Simulation summary

DFT-r2SCAN gives interstitial C at the coincidence interface of Si-terminated CoSi2(111) with β-Si3N4(0001) (most stable interstitial site, one solute atom per 0.49 nm², matched at 4:1 surface cells, rotated by 0°, Si3N4 strained by -1.2% and -1.2%) (remark: not checked against measurements; an idealized interface, with no sites tried inside the Si3N4; it's nearly two separate defects in one place; depends on the coverage, as the cell is narrow) a segregation energy from its most stable form, which pushes one Co off its site into an interstice, in bulk CoSi2 (negative if bound) of -0.91 eV. DFT-PBEsol gives interstitial F at the coincidence interface of Si-terminated CoSi2(111) with bcc Ta(110) (one solute per 1.22 nm² of interface, lattice-matched at 5:8 surface cells with a 24.7° twist, mismatch strain of 0.5% and -1.5% taken up by Ta) (remark: not checked against measurements; an idealized interface, with no sites tried inside the Ta) a segregation energy from its most stable form, which pushes one Co off its site into an interstice, in bulk CoSi2 (negative if bound) (most stable site) of -0.97 eV. DFT-r2SCAN predicts that interstitial C at the coincidence interface of Si-terminated CoSi2(111) with Ru(0001) (one solute atom per 0.86 nm², matched at 7:13 surface cells, rotated by 5.2°, Ru strained by 2% and 2%) (remark: not checked against measurements; an idealized interface, with no sites tried inside the Ru; it's nearly two separate defects in one place; it has slipped into the other material's first layer) has a segregation energy from its most stable form, which pushes one Co off its site into an interstice, in bulk CoSi2 (negative if bound) (most stable site) of -1.97 eV.